HSE06 on r2SCAN geometries predicts that an O atom (bonded to 2 In and 1 Ga; 3.77 Å from the defect) at interstitial H (charge -1; as H on metal; nearest metals In at 1.7 Å, Ga at 1.9 Å, Ga at 2.9 Å, In at 3.4 Å and In at 3.5 Å) in InGaZnO₄ (amorphous) (remark: such values missed their lab check; a learned potential made the glass; usually not the lowest form at this charge) has a nuclear quadrupole coupling constant C_Q of ¹⁷O of 6.46 MHz.
r2SCAN+rVV10 gives the reaction O-H* + MoCl5 → O-MoCl4* + HCl at a full inhibitor layer of trimethoxy(propyl)silane (bound by Si(nPr)(OMe)3 + H* → SiC5H13O2* + CH4O; 2.8 per nm²) on amorphous SiO₂ with 4.1 OH/nm² (1.45 nm² cell) (remark: not checked against measurements; one patch of a glass that a learned potential made; the slab has a lower form) a reaction energy including product desorption, relative to the separated reactants of 1.54 eV.
r2SCAN ΔSCF on r2SCAN+rVV10 geometries predicts that a C atom (bonded to 2 H and 2 C; one of 3 alike) of gaseous tris(ethylcyclopentadienyl)yttrium (Y(EtCp)3) (isolated molecule) (remark: its lab check passed, but lacked some of these elements) has a C 1s BE (vs. E_vac, one-point calibration to experiment) of 290.50 eV, a ΔBE(C 1s) vs. gas-phase CH₄ (reference C bonded to 4 H) of -0.34 eV, an initial-state C 1s chemical shift referenced to C bonded to 4 H atoms in the free CH₄ molecule of 0.77 eV and a screening term in ΔEB(C 1s) relative to C bound to 4 H in CH₄(g) of -1.11 eV.
HSE06 + transition-state theory with a kT/h prefactor predicts that V_O close to the interface in SiO₂/Si(001) model 2 (1.4 Å into the Si from interface 1, total charge 0, reaction: Si-Si + H2 → Si-H + H-Si) (remark: one path at one site in one model; may include a change elsewhere in the stack; not checked against measurements) has a log10 k_−1 (k_−1 in s⁻¹, reverse step, ZPE-corrected) at 125 °C of -9.9 and a log10 k_−1 (k_−1 in s⁻¹, reverse step, ZPE-corrected) at 400 °C of -0.3.
DD-PBE0 on HSE06 geometries predicts that an interstitial tantalum atom in diamond cubic Si (charge +1, spin 1, about C3v symmetry, nucleus: Ta with 10 Si at 2.44 to 2.81 Å, part of the defect and with the most spin) (remark: the ground state is unsure; sensitive to the k-mesh) has an atomic spin population (Voronoi partitioning) of 0.600 electrons.
RPBE//r2SCAN+rVV10 gives the reaction O-H* + AlMe3 → O-AlMe2* + CH4 (first ligand exchange) on hydroxylated monoclinic-phase HfO₂ (1̄11), OH site density 2.3 per nm² terminal plus 2.3 per nm² bridging (1.31 nm² cell) (remark: r2SCAN+rVV10 missed its lab check on barriers) an energy barrier measured from the adsorbed state of 0.52 eV, a ΔETS with reactants at infinite separation as reference of 0.29 eV and a reverse barrier height with respect to the products in their adsorbed state of 2.10 eV.
rev-vdW-DF2 gives an adatom of Ti on free-standing monolayer 1T-HfS2 (remark: depends on the cell's size; such values missed their lab check) a (0/1−) acceptor level above the valence band of 1.17 eV, a (0/1−) acceptor level below the conduction band of 0.05 eV and an ε(0/-1) vs. vacuum of -5.35 eV.
ωB97M-V/SMD//B3LYP-D4 predicts that wet-chemical scission of the organosilicate low-k model compound Si(OH)₃–CH₃ at its Si–C bond by OH⁻ plus N(CH₃)₄⁺ in aqueous medium (3 further explicit waters, etchant at 1 mol/L, its parts already together, associative path) (remark: this method missed its lab check; B3LYP-D4 and ωB97M-V disagree, so the saddle may be misplaced) has a Gibbs free energy barrier at 25 °C (largest rise from the reactants or any preceding minimum) of 125.2 kJ/mol and a lg(k/s⁻¹) per bond from Eyring theory at 25 °C and c(preassociated etchant) = 1 mol/L of -9.1.
PW6B95-D3(BJ)//ωB97X-D3(BJ) predicts that the vapor-phase ligand metathesis of AlF₃ with SiH₂Cl₂ giving AlHF₂ and SiHCl₂F (remark: not checked against measurements) has an enthalpy barrier at 298 K with respect to the free reactants on the singlet potential energy surface of 23.4 kJ/mol.
rev-vdW-DF2 predicts that OH* on Mo(321) has a d(O_ads–Mo_surf), shortest of 2.10 Å and an adsorbate O–H bond length of 0.97 Å.
transition-state theory on HSE06-D3(BJ)//r2SCAN+rVV10 gives the reaction SiCl2(g) + Cl* → SiCl3* (insertion in a surface bond) at a surface Si atom on Si(001)-(2×1)-Cl surface, one C atom located just below the surface reaction site (2.36 nm² cell) (remark: not checked against measurements) a log10 k (s⁻¹) for barrier crossing from the adsorbed state, 800 °C of 10.2 and a log10 k (s⁻¹) for barrier crossing from the adsorbed state, 1000 °C of 10.4.
harmonic transition-state theory on RPBE//rev-vdW-DF2 predicts that the reaction Ru(CH3NC(CH3)NCH2)(Me-amd)* → Ru(Me-amd)* + CH3NC(CH3)NCH2* on Ru(0001) (Me-amd: N,N'-dimethylacetamidinate) has a log10 k_fwd (s⁻¹) at 200 °C of 13.0, a log10 k_fwd (s⁻¹) at 300 °C of 13.1, a log10 k_fwd (s⁻¹) at 400 °C of 13.1 and a log10 of the reverse rate constant in s⁻¹ at 300 °C, per site at unit coverages of 6.2.
rev-vdW-DF2 with spin-orbit coupling gives bilayer SnSe₂ (antiparallel, AbC AcB stacking) (at -4% biaxial strain, sites lettered from the bottom, anions in capitals) (remark: not checked against measurements) a valence band maximum at the Γ point with respect to the top-surface vacuum level of -5.555 eV, a fraction of the VBM state localized on layer 1 from the bottom of 65 %, a fraction of the VBM state localized on layer 2 from the bottom of 35 %, a CBM energy at the M point referenced to the top-surface vacuum level of -5.329 eV, a wavefunction weight on layer 1 from the bottom at the conduction band edge Ec of 36 % and a wavefunction weight on layer 2 from the bottom at the conduction band edge Ec of 64 %.
LAK on r2SCAN geometries gives a Zn atom (bonded to 4 O; 2.17 Å from the defect) at an O vacancy (charge 0; the missing O was bonded to 1 Ga and 3 Zn; nearest metals Zn at 1.5 Å, Ga at 1.6 Å, Zn at 2.2 Å, Zn at 2.6 Å and Zn at 2.8 Å) in amorphous InGaZnO_x (In/Ga/Zn molar ratio 1/1/4) (remark: such values missed their lab check; a learned potential made the glass; includes a lasting rearrangement of the glass) a C_Q(⁶⁷Zn) of -25.3 MHz.
r2SCAN meta-GGA predicts that an O atom (bonded to 2 In, 1 Ga and 1 Zn; to 2 In and 1 Ga without the defect; 3.04 Å from the defect) at an O vacancy holding two H (charge 0; as two H on metals; the missing O was bonded to 2 In, 1 Ga and 1 Zn; nearest metals Zn at 1.9 Å, Ga at 2.1 Å, In at 2.5 Å, In at 3.1 Å and In at 3.6 Å) in amorphous InGaZnO_x (In/Ga/Zn molar ratio 3/2/1) (remark: such values missed their lab check; a learned potential made the glass) has a nuclear quadrupole coupling constant C_Q of ¹⁷O of 3.66 MHz and a quadrupolar asymmetry parameter ηQ of 0.27.
r2SCAN meta-GGA gives interstitial C near SiO₂ on the (0001) and (000-1) faces of 4H-SiC (3.3 Å into the amorphous SiO2 from interface 1, the Si face, (0001), of 4H-SiC against SiO2, bonded to 1 O + 1 Si at charge +2, bonded to 1 O + 2 Si at charge -2) (remark: one site in one model; one charge is only metastable; a lower electronic state wasn't relaxed; includes a wider rearrangement of the stack; the same calculation in HSE06 missed its lab check) an Et − Ev (-1/-2), 4H-SiC of 3.40 eV.
LAK on r2SCAN geometries gives an O atom (bonded to 2 Ga and 1 Zn; 2.72 Å from the defect) at an O vacancy (charge 0; the missing O was bonded to 2 In, 1 Ga and 1 Zn; nearest metals In at 1.8 Å, In at 1.9 Å, Ga at 2.2 Å, Zn at 2.5 Å and Ga at 3.6 Å) in amorphous InGaZnO_x (In/Ga/Zn molar ratio 1/3/2) (remark: such values missed their lab check; a learned potential made the glass) a nuclear quadrupole coupling constant C_Q of ¹⁷O of -3.20 MHz.
ωB97M-V/SMD//B3LYP-D4 with 12 explicit outer waters plus a DLPNO-CCSD(T) correction found without them gives the aqueous conversion of [WO₄]²⁻ to [WO₃(C₆H₄O₂)(H₂O)]²⁻ by uptake of one neutral C₆H₆O₂ molecule (ligand, in any protonation state: catecholate) (remark: not checked against measurements, and ωB97M-V/SMD's mean absolute error on binding constants is 1.8 log units) a logarithmic equilibrium constant log K at 25 °C of 5.2.
rev-vdW-DF2 predicts that CH₂CHCCHCHCHC* on Rh(111) (remark: this method missed its lab check) has a ΔEf [CH₄(g)/H₂(g) reference] of 5.77 eV.
PBEsol (partly with r2SCAN force constants) + T-matrix and Boltzmann transport gives carbon replacing silicon in β-Si₃N₄ (neutral, 1e20 defects/cm³, averaged over directions) (remark: the same calculation in r2SCAN missed its lab check; this method makes the pure crystal's conductivity far too high) an additional thermal resistivity at room temperature of 1.8 m K/kW.
rev-vdW-DF2//r2SCAN+rVV10 predicts that the reaction H(g) → H(surface) on rearranged bare β-Ga₂O₃(010) after hydrogen adsorption to a coverage of 20.4 nm⁻² (1.37 nm² cell) (remark: not checked against measurements; a rebuilt layer, which a real surface needn't reach) has a cumulative average reaction energy up to this coverage, starting from zero of -2.62 eV.
r2SCAN+rVV10 gives the reaction OH* + BuNH2 → C4H10N* + H2O (BuNH2 = butylamine) on amorphous Al₂O₃ with 7.2 OH/nm² (1.11 nm² cell) (remark: one patch of a glass that a learned potential made; the slab has a lower form) a d_Al-N (new bond, product state) of 1.81 Å.
harmonic transition-state theory on rev-vdW-DF2 gives the surface reaction SiH₂F_ads → SiH₂_ads + F_ads on single-crystal Ir(211) (remark: this method missed its lab check on barriers; a pose with a barely broken bond is lower) a log10 k_fwd (s⁻¹) at 200 °C of 3.9, a log10 k_fwd (s⁻¹) at 300 °C of 5.4 and a log10 k_fwd (s⁻¹) at 400 °C of 6.5.
r2SCAN meta-GGA gives an O atom (bonded to 1 In and 3 Zn; 3.92 Å from the defect) at interstitial H (charge -1; as H on metal; nearest metals Zn at 1.6 Å, Zn at 1.9 Å, Zn at 2.4 Å, Zn at 2.4 Å and Zn at 2.9 Å) in amorphous In-Zn-O with In:Zn = 1:5 (remark: such values missed their lab check; a learned potential made the glass; usually not the lowest form at this charge; the sign means little, as η is near 1) a nuclear quadrupole coupling constant C_Q of ¹⁷O of 1.35 MHz and a quadrupolar asymmetry parameter ηQ of 0.97.